First-principles data

- bare Mo(110) vs. a-SiO$_{2}$ (4.1 OH/nm²), initial uptake of bis(cyclopentadienyl)dihydridomolybdenum after the inhibitor aniline (100 Pa; a layer with a one-molecule gap in each cell wherever it stays), under 10 Pa of precursor: transition-state theory on optB88-vdW//r2SCAN+rVV10 (no better than guessing on published processes) (remark: r2SCAN+rVV10 missed its lab check on sticking probabilities; first steps on ideal surfaces, not a film's selectivity; one patch of a glass that a learned potential made; the slab has a lower form; this approach missed its lab check on selectivity; uptake on Mo(110) may be too high; uptake on SiO2 may be too high) log10 of the ratio of the uptake rate on Mo(110) to that on SiO$_{2}$ at 350 °C 3.4